With RPBE//rev-vdW-DF2, we obtain for I loss from adsorbed SiH2I2 to give SiH2I* and I* on the Co/Si termination of CoSi(100) after preadsorption of 4.3 PF3/nm² (surface cell area 1.17 nm²) (remark: only an estimate, as no saddle converged) an Ea of the reverse step, with the products adsorbed apart as the reference of 2.39 eV and an apparent activation energy relative to the gas-phase reactant of 2.58 eV.

Calculations on the SiH3Cl* → SiH2Cl* + H* step on CsCl-type RuSi(110) with Ru/Si termination and a tmm precoverage of 2.1 nm⁻² (0.97 nm² cell, tmm: trimethylenemethane) with r2SCAN+rVV10//rev-vdW-DF2 (remark: the same calculation in rev-vdW-DF2 missed its lab check on clean surfaces' barriers) yield an Ea of the reverse step, with the products adsorbed apart as the reference of 0.58 eV and an apparent activation energy relative to the gas-phase reactant of -1.55 eV.

With r2SCAN+rVV10//rev-vdW-DF2, we obtain for the reaction CH3* → CH2* + H* on Al-terminated Al3Ti(110) precovered with 8.6 CH3 per nm² (1.4 nm² cell) (remark: the same calculation in rev-vdW-DF2 missed its lab check on clean surfaces' barriers; the surface itself rearranges; the layer rearranges into a lower form than its reference; an adsorbed state may be short-lived; the layer has a lower arrangement that the search missed; the layer is metastable; only an estimate, as no saddle converged) an Ea of the reverse step, with the products adsorbed apart as the reference of 1.35 eV.

With RPBE//rev-vdW-DF2, we obtain for Si3H8* → SiH3SiH2SiH2* + H* on Si-terminated IrSi(011) (b < a < c) with 8.9 Cl nm⁻² preadsorbed (surface cell area 1.57 nm²) (remark: the saddle has no imaginary mode on a rigid slab; DFT didn't follow the whole path) an Ea of the reverse step, with the products adsorbed apart as the reference of 1.37 eV.

Calculations on the reaction SiH4* → SiH3* + H* on Si-terminated tetragonal MoSi2(112) precovered with 3.6 (Cp) per nm² (surface cell area 1.65 nm²) with optB88-vdW//rev-vdW-DF2 (remark: the same calculation in rev-vdW-DF2 missed its lab check on clean surfaces' barriers; the layer rearranges into a higher form than its reference, and a lower one may exist; the barrier may be too high, as the path starts above the reactants' lowest state; the search may have missed a lower arrangement of the layer) yield an Ea of the reverse step, with the products adsorbed apart as the reference of 1.17 eV.

With optB88-vdW//rev-vdW-DF2, we obtain for the formation of 2 H* from surface-bound H2 on the (10-15) facet of Ru with an adlayer of 2.4 acetylacetonate ligands per nm² (1.69 nm² cell, acac: acetylacetonate) (remark: the same calculation in rev-vdW-DF2 missed its lab check on clean surfaces' barriers) an Ea of the reverse step, with the products adsorbed apart as the reference of 0.64 eV and an apparent activation energy relative to the gas-phase reactant of -0.33 eV.

Calculations on the reaction C6H6* → cyclo[CCHCHCHCHCH]* + H* on Si-terminated tetragonal WSi2(112) precovered with 14.5 Si per nm² (surface cell area 1.24 nm²) with RPBE//rev-vdW-DF2 (remark: the surface itself rearranges; the layer rearranges into a lower form than its reference; the search may have missed a lower arrangement of the layer) yield an Ea of the reverse step, with the products adsorbed apart as the reference of 1.82 eV.

Calculations on NH3* → NH2* + H* on Ir(111) with 1.9 hfac ligands per nm² preadsorbed (1.61 nm² cell, hfac: hexafluoroacetylacetonate) with optB88-vdW//rev-vdW-DF2 (remark: the same calculation in rev-vdW-DF2 missed its lab check on clean surfaces' barriers; the layer rearranges into a higher form than its reference, and a lower one may exist) yield an Ea of the reverse step, with the products adsorbed apart as the reference of 1.08 eV.

Calculations on the bond-breaking step HCHO* → HCO* + H* on fluorine-precovered rhodium (111), 11.9 F nm⁻² (surface cell area 1.01 nm²) with rev-vdW-DF2 (remark: this method missed its lab check on clean surfaces' barriers; an adsorbed state may be short-lived; the barrier may be too high, as the path starts above the reactants' lowest state; only an estimate, as no saddle converged) yield an Ea of the reverse step, with the products adsorbed apart as the reference of 0.31 eV.

With optB88-vdW//rev-vdW-DF2, we obtain for the reaction SiH3Cl* → SiH2Cl* + H* on Ni-terminated δ-Ni2Si(100) (axes b < a < c) precovered with 5.7 CO per nm² (1.05 nm² cell) (remark: the same calculation in rev-vdW-DF2 missed its lab check on clean surfaces' barriers; the layer rearranges into a higher form than its reference, and a lower one may exist) an Ea of the reverse step, with the products adsorbed apart as the reference of 0.04 eV, an apparent activation energy relative to the gas-phase reactant of -1.28 eV and a TS energy shift, covered minus clean surface, gas-referenced of 0.37 eV.

With RPBE//rev-vdW-DF2, we obtain for the Mo3Si(110) surface reaction SiH3Cl* → SiH2Cl* + H* (Si-terminated slab, 8.9 at./nm² of preadsorbed Si) (surface cell area 1.35 nm²) an Ea of the reverse step, with the products adsorbed apart as the reference of 1.06 eV and an apparent activation energy relative to the gas-phase reactant of 0.60 eV.

With rev-vdW-DF2, we obtain for the reaction SiH3Cl* → SiH2Cl* + H* on Si-terminated PtSi(011) (axes b < a < c) precovered with 15.8 Si per nm² (1.58 nm² cell) (remark: this method missed its lab check on clean surfaces' barriers; the surface itself rearranges; the layer rearranges into a lower form than its reference; an adsorbed state may be short-lived; the search may have missed a lower arrangement of the layer) an Ea of the reverse step, with the products adsorbed apart as the reference of 1.79 eV.

With r2SCAN+rVV10//rev-vdW-DF2, we obtain for the reaction H2* → 2 H* on Ni/Si-terminated NiSi(111) precovered with 6.9 Cl per nm² (1.16 nm² cell) (remark: the same calculation in rev-vdW-DF2 missed its lab check on clean surfaces' barriers; the layer rearranges into a higher form than its reference, and a lower one may exist; DFT didn't follow the whole path) an Ea of the reverse step, with the products adsorbed apart as the reference of 0.56 eV.

With rev-vdW-DF2, we obtain for the reaction AlH(CH3)2* → Al(CH3)2* + H* on Al-terminated RuAl(100) precovered with 1.9 dmbd per nm² (1.61 nm² cell, dmbd: 2,3-dimethylbutadiene) (remark: this method missed its lab check on clean surfaces' barriers; the program warned about an electronic state) an Ea of the reverse step, with the products adsorbed apart as the reference of 0.93 eV.

Calculations on the surface reaction SiH2I2_ad → SiH2I_ad + I_ad on Si-terminated TaSi2(10-12) in the presence of 9.2 coadsorbed Cl per nm² (surface cell area 1.53 nm²) with rev-vdW-DF2 (remark: this method missed its lab check on clean surfaces' barriers; the surface itself rearranges; the layer rearranges into a higher form than its reference, and a lower one may exist; the layer has a lower arrangement that the search missed; the barrier may be too high, as the path starts above the reactants' lowest state; counts from the reactant's rearranged layer; the top may be too high, as its layer is in a higher form than the reactant's; may include a further rebuilding of the surface; the layer is metastable; DFT didn't follow the whole path) yield an Ea of the reverse step, with the products adsorbed apart as the reference of 1.43 eV.

With rev-vdW-DF2, we obtain for the reaction SiH2Cl2* → SiHCl2* + H* on Si-terminated NiSi2(111) precovered with 15.6 Ni per nm² (1.15 nm² cell) (remark: this method missed its lab check on clean surfaces' barriers; the top lies below the separated reactants or products) an Ea of the reverse step, with the products adsorbed apart as the reference of -0.03 eV and an apparent activation energy relative to the gas-phase reactant of -1.76 eV.